Q: What does r²SCAN+rVV10 give for a Si atom (in C2H6ClSi; bonded to 2 C and Cl, and to Si of the surface) of reacted SiMe2Cl2 (split into C2H6ClSi (on Si and Ti) and Cl (on Ti)) on bare C54-TiSi2(001) (coverage 0.64 per nm²) (remark: the thin slab distorts; the surface is metastable, as it has a lower form; other products may be lower)?
A: The d$_{min}$(Si–C) is 1.86 angstrom, the Si-C bond length (max) is 1.87 angstrom, the bond distance R(Si–Cl) is 2.19 angstrom, the bond length from adsorbate Si to surface Si is 2.33 angstrom and the height along the surface normal, measured from the adsorbate-free slab's topmost heavy atom is 2.4 angstrom.

Task: estimate the r²SCAN+rVV10 result for a Si atom (bonded to 3 C and N) of intact adsorbed SiMe3(NMe2) on bare β-Ga2O3(010) (coverage 0.73 per nm²) (remark: the surface is metastable, as it has a lower form).
Answer: d$_{min}$(Si–C) 1.85 angstrom, Si-C bond length (max) 1.87 angstrom, bond distance R(Si–N) 1.86 angstrom and height along the surface normal, measured from the adsorbate-free slab's topmost heavy atom 3.0 angstrom